thermal ALD of Ni on Ni(111) from NiCp2, then chd (doses: 10 Pa for 2 s then 100 Pa for 10 s, with 5 s purges, chd: 1,3-cyclohexadiene) was studied in a mean-field microkinetic model on rev-vdW-DF2 (worse than guessing on published processes) (remark: this model missed its lab check; the model has no sink for the precursor's carbon, so any that stays limits growth; self-limited growth, with solid C favoured), where its net Ni GPC at 100 °C equals 3.0 atoms/nm², its net Ni GPC at 200 °C equals 0.41 atoms/nm², its net Ni GPC at 300 °C equals 0.69 atoms/nm² and its net Ni GPC at 400 °C equals 0.82 atoms/nm².
thermal ALD of NiSi on Ni/Si-terminated NiSi(010) (axes b < a < c) from Ni(tmeda)Cl2, then SiHCl3, then H2 (doses: 10 Pa for 2 s then 100 Pa for 10 s then 100 Pa for 10 s, with 5 s purges, tmeda: tetramethylethylenediamine) was studied in a mean-field microkinetic model on rev-vdW-DF2 (worse than guessing on published processes) (remark: this model missed its lab check; growth from the precursor alone may be false; the model has no sink for the precursor's carbon, so any that stays limits growth; some by-products' volatility is assumed; saturation is unsure, as dense layers rebuild the surface; self-limited growth, off the film's composition; the amount may depend on the film's assumed reach), where its net Ni GPC at 200 °C equals 2.7 atoms/nm², its net Si GPC at 200 °C equals 1.3 atoms/nm², its net Ni GPC at 300 °C equals 7.2 atoms/nm², its net Si GPC at 300 °C equals 3.7 atoms/nm², its net Ni GPC at 400 °C equals 8.8 atoms/nm² and its net Si GPC at 400 °C equals 4.5 atoms/nm².